Computed values

According to r2SCAN+rVV10, the reaction MoOF4 → MoOF3* + F* (opening one of the surface's Si-O bonds) on amorphous SiO2 surface bearing 4.1 OH groups per nm² (1.45 nm² cell) (remark: one patch of a glass that a learned potential made; the slab has a lower form) has a transition-state Bader charge of the reacting Si atom of 3.36 e, a transition-state Bader charge of the reacting O atom of -1.61 e, a transition-state Bader charge of the reacting Mo atom of 3.02 e and a transition-state Bader charge of the reacting F atom of -0.74 e.
According to r2SCAN+rVV10, the reaction N-SiH(NMe2)2* + NH3 → N-SiH(NH2)(NMe2)* + HNMe2 (co-reactant's ligand exchange; following N-H* + SiH(NMe2)3 → N-SiH(NMe2)2* + HNMe2; the grafted Si is bonded to one NH of the surface) on β-Si3N4 (0001) surface with NH2 and NH densities of 6.0 and 6.0 nm⁻², respectively (1.50 nm² cell) has a transition-state Bader charge of the reacting Si atom of 3.12 e and a transition-state Bader charge of the reacting H atom of 0.50 e.